We ran r2SCAN+rVV10 on hexagonal CdS(101̄0) on top of orthorhombic SrGd₂O₄(100) and found that its ideal work of separation (W_sep) is 0.55 J m-2, its minimum atom–atom distance between film and substrate is 2.13 angstrom and its interface dipole is 1.47 eV. When monoclinic AlNbO₄(001) on top of cubic SrF₂(111) is calculated with r2SCAN+rVV10, the ideal work of separation (W_sep) is 0.59 J m-2, the minimum atom–atom distance between film and substrate is 1.88 angstrom and the interface dipole is 0.88 eV. When α-Ga(001) on top of orthorhombic AuSn₄(001) is calculated with r2SCAN+rVV10, the ideal work of separation (W_sep) is 1.04 J m-2, the minimum atom–atom distance between film and substrate is 2.66 angstrom and the Φ(Ga) − Φ(AuSn₄) is -0.13 eV. When Pnnm PtO2(110) on C2/c Lu2SiO5(10-1) is calculated with r2SCAN+rVV10, the ideal work of separation (W_sep) is 1.62 J m-2, the minimum atom–atom distance between film and substrate is 1.99 angstrom and the interface dipole is 1.35 eV. We ran r2SCAN+rVV10 on I-42m Cu2ZnGeS4(110) on P-4m2 HgCdTe2(112) [zincblende (110)] and found that its ideal work of separation (W_sep) is 0.37 J m-2, its minimum atom–atom distance between film and substrate is 2.52 angstrom and its interface dipole is 0.69 eV. When cubic In₂O₃(100) on top of X₁-La₂SiO₅(100) is calculated with r2SCAN+rVV10, the ideal work of separation (W_sep) is 1.90 J m-2, the minimum atom–atom distance between film and substrate is 2.08 angstrom and the interface dipole is 2.20 eV. We ran r2SCAN+rVV10 on Fm-3m TaC(100) on P-3m1 HfS2(0001) (remark: this method failed a lab check: work of separation) and found that its ideal work of separation (W_sep) is 0.95 J m-2. When CsCl-type TbZn(100) on top of tetragonal HfO₂(001) is calculated with r2SCAN+rVV10 (remark: this method failed a lab check: work of separation), the ideal work of separation (W_sep) is 2.75 J m-2. We ran r2SCAN+rVV10 on the TiN(001)–MoB(112) (α-MoB structure) interface and found that its separation work is 2.19 J m-2, its Wad (capped at 2γ_metal) is 2.19 J m-2, its equilibrium contact angle is 77 degrees and its equilibrium interface separation deq is 2.00 angstrom. We ran r2SCAN+rVV10 on V(110) on Si-ended RuSi(111) (caesium chloride structure) (remark: this method failed its lab check) and found that its separation work is 4.30 J m-2, its Wad (capped at 2γ_metal) is 4.30 J m-2 and its equilibrium contact angle is 62 degrees. When P63/mmc AuSn(10-10) on R-3c AlF3(11-20) is calculated with r2SCAN+rVV10 (remark: this method failed a lab check: work of separation), the ideal work of separation (W_sep) is 0.17 J m-2. We ran r2SCAN+rVV10 on BL LaBr₂ and found that its work of adhesion (Wad) is 0.193 J m-2, its tangential interface stiffness (Kt) is 10.6 GPa/nm and its z_min(upper-layer nuclei) − z_max(lower-layer nuclei) is 3.090 angstrom.